First-principles data

Within optB86b-vdW, a bilayer of GaSe-type GaInTe2 (Te-Ga-In-Te from the bottom) on GaSe-type GaInTe2 (Te-In-Ga-Te from the bottom) in AbbA BccB stacking (sites lettered from the bottom, anions in capitals) (remark: not checked against measurements) is found to have a VBM relative to the vacuum level above of -5.204 eV and an E_CBM − E_vac (top side) of -4.373 eV.

the reaction HfCp2Cl2* → HfCp2Cl* + Cl* on Si-terminated HfSi(210) (axes b < c < a) was studied in rev-vdW-DF2 (remark: this method puts whole depositions too far uphill), where its reaction energy at infinite separation of the adsorbed species equals 0.03 eV.

A Cl atom (no bond to the surface; accepting 3 H bonds from O) of reacted SiMe3Cl (split into C3H9Si (on O) and Cl (with no bond to the surface)) on am-Ta2O5 with a surface OH concentration of 4.7 per nm² (coverage 0.79 per nm²) was studied in PBEsol ΔSCF on r2SCAN+rVV10 geometries (remark: not checked against measurements; one small patch, and a learned potential made the glass; the surface is metastable, as it has a lower form; other products may be lower), where its Cl 2p3/2 binding energy shift relative to Cl bonded to Si in gas-phase trimethylchlorosilane equals -3.17 eV.

Within harmonic transition-state theory on rev-vdW-DF2, the reaction Cu(P(CH3)3)(acac)* → Cu(P(CH3)3)* + acac* on Al/Cu-terminated θ-CuAl2(101) (acac: acetylacetonate) (remark: this method missed its lab check on barriers; no saddle, as the path falls straight to the products) is found to have a 200 °C forward rate constant, log10(k/s⁻¹) of 11.8, a 300 °C forward rate constant, log10(k/s⁻¹) of 11.8, a 400 °C forward rate constant, log10(k/s⁻¹) of 11.8, a log10 of the site-normalized backward rate constant in s⁻¹ at unit coverages, 300 °C of 2.0 and a reactive sticking coefficient at 300 °C (log10) of 0.0.

Within transition-state theory on r2SCAN+rVV10, the etch step (*Si)2SiBr2 + HF(g) → (*Si)SiBr2F + *SiH (HF breaking the Si-Si back bond; once the site has reacted with 1 Br2) on (2×1) Si(100) with one bromine atom chemisorbed on each atom of the surface dimers (1.18 nm² cell) (remark: this method missed its lab check on barriers; includes the strain of a crowded layer; one ligand starts as a bridge to another atom) is found to have a log10 of the reaction rate per free site in s⁻¹ from the gas phase at 1 Torr and 25 °C of -22.0, a log10 of the reaction rate per free site in s⁻¹ from the gas phase at 1 Torr and 250 °C of -11.6, a log10 of the reaction rate per free site in s⁻¹ from the gas phase at 1 Torr and 600 °C of -5.9, a decadic logarithm of the barrier-crossing rate constant in s⁻¹ from the adsorbed state at 25 °C of -16.2 and a decadic logarithm of the barrier-crossing rate constant in s⁻¹ from the adsorbed state at 250 °C of -4.6.

an O vacancy with added NH near the interface of amorphous SiO2 on amorphous InGaZnO4 (0.7 Å into the amorphous InGaZnO4 from interface 2) was studied in DFT (r2SCAN) (remark: one site in one model; a lower structure may be missing; not checked against measurements), where its BE relative to a free NH radical (positive = bound), charge state +2 initial and final equals 2.41 eV, its BE w.r.t. free NH radical (EF at amorphous InGaZnO4 VB maximum, positive = bound) equals 2.41 eV, its binding energy with respect to the gas-phase NH radical (positive when bound) for a Fermi level in the middle of the amorphous InGaZnO4 band gap equals 2.80 eV and its energy released on capture of a gas-phase NH radical (EF = E_VBM + Eg in amorphous InGaZnO4) equals 4.31 eV.

Within hybrid DFT (HSE06), the point defect Mn_Mg in rock-salt magnesium monoxide (charge 0, spin 5/2, about Oh symmetry, nucleus: Mn with 6 O at 2.16 Å, part of the defect and with the most spin) (remark: transition-metal guests' couplings missed their lab check; the orbital term is left out, and may be large) is found to have a manganese-55 hyperfine tensor eigenvalue closest to zero of -156 MHz, an intermediate-magnitude principal value of the ⁵⁵Mn hyperfine tensor of -156 MHz, a ⁵⁵Mn principal hyperfine coupling constant (largest in magnitude) of -156 MHz and a contact hyperfine coupling of manganese-55 arising from core spin polarization of -234 MHz.

An O atom (neighbours Zn at 1.93 Å (which has 4 O), Zn at 2.01 Å (3 O), Ga at 2.02 Å (4 O), Zn at 2.02 Å (4 O); 2.64 Å from the defect) at an O vacancy (charge 0; the missing O was bonded to 2 In, 1 Ga and 1 Zn; nearest metals In at 1.7 Å, Zn at 1.9 Å, Ga at 2.1 Å, In at 2.7 Å and Zn at 3.7 Å) in amorphous In-Ga-Zn oxide (In:Ga:Zn = 2:1:3) was studied in HSE06 ΔSCF on r2SCAN geometries (remark: not checked against measurements; a learned potential made the glass), where its O 1s BE shift vs. mean O BE of the defect-free film equals -0.02 eV.